an O vacancy near the interface of amorphous HfO2 on amorphous Al2O3, 4.1 Å into the amorphous HfO2 from interface 1, at a site bonded to 3 Hf | hybrid DFT (HSE06) (remark: one site in one model) | M_tot (spin) for charge state -1 1 μB | shortest distance between Hf atoms on opposite sides of the vacancy, charge state -1 3.39 Å | largest local magnetic moment by Hirshfeld analysis, on Hf, charge state -1 0.36 μB
gallium antimonide (space group F-43m), Zn_i at the 30° Ga-core Shockley partial, Burgers vector 1/6⟨112⟩, line along ⟨110⟩, glide plane (111), core structure: glide set, with its core atoms paired along the line, one defect per 17.3 Å of line | DFT (r2SCAN) (remark: this method missed its lab check in Si) | defect–dislocation binding energy at EF = EV + 0.09 eV, positive for attraction 0.76 eV | defect–dislocation binding energy at EF = EV + 0.36 eV, positive for attraction 0.76 eV
diamond (111) face with all other surface sites capped by H atoms, reaction H(g) + CH3* → CH4(g) (abstraction by a radical) at a surface C atom, H* on an C next to the site, 0.88 nm² cell | r2SCAN+rVV10 | transition-state interatomic distance of the H–C bond made in the reaction 1.50 Å | R(C-C) in the transition-state geometry, bond broken 1.92 Å | lower limit of the transition-state imaginary frequency 1248 cm-1
theta-alumina, Ga replacing Al neighboring the H interstitial, charge +1, C1 symmetry, local vibrational mode: the highest of 3, mainly a stretch of O-H | DFT (r2SCAN) (remark: rough, as the stretch pulls hard on its neighbours) | harmonic frequency 1774 cm-1 | harmonic vibrational frequency (100-site supercell, single k-point) 1744 cm-1 | harmonic wavenumber with deuterium substituted for the hydrogen atom of the defect 1330 cm-1 | harmonic vibrational frequency with ¹⁸O substituted for ¹⁶O at an O site 1.09 Å from the defect H atom 1766 cm-1
gas-phase ligand exchange MoH2(EtCp)2 + Al(CH3)3 → MoH(EtCp)2(CH3) + AlH(CH3)2 | ωB97M-V//ωB97X-D3(BJ) | Eckart transmission coefficient for the highest-energy transition state at 100 °C 1.2 | Eckart transmission coefficient for the highest-energy transition state at 200 °C 1.1 | Eckart transmission coefficient for the highest-energy transition state at 300 °C 1.1 | Eckart transmission coefficient for the highest-energy transition state at 400 °C 1
sinoite (disilicon dinitride oxide), Ag_i migration, path: the lowest for long-range travel along one line, charge 0 | DFT (PBEsol) (remark: not checked against measurements) | migration energy 0.41 eV | migration volume ΔVm = ∂Em/∂P 1.3 Å^3
amorphous In-Ga-Zn oxide (In:Ga:Zn = 3:2:1), O atom (bonded to 2 In and 1 Ga; 2.68 Å from the defect) at interstitial H (charge -1; as H on metal; nearest metals Zn at 1.8 Å, In at 1.9 Å, Ga at 2.6 Å, Ga at 3.0 Å and In at 3.0 Å) | LAK on r2SCAN geometries (remark: such values missed their lab check; a learned potential made the glass; usually not the lowest form at this charge) | ¹⁷O QCC (C_Q) 4.43 MHz
reaction Ni(iPr-dad)* → Ni* + iPr-dad* on Al-terminated NiAl(100), iPr-dad: 1,4-diisopropyl-1,4-diazabutadiene | harmonic transition-state theory on rev-vdW-DF2 (remark: this method missed its lab check on barriers; the saddle has no imaginary mode on a rigid slab; the barrier may be too low, as DFT didn't follow the whole path; an earlier saddle may be higher) | lg(k_fwd/s⁻¹) at 200 °C 5.1 | lg(k_fwd/s⁻¹) at 300 °C 6.3 | lg(k_fwd/s⁻¹) at 400 °C 7.3 | base-10 logarithm of the per-site reverse rate constant in s⁻¹ at 300 °C and unit coverages 2.8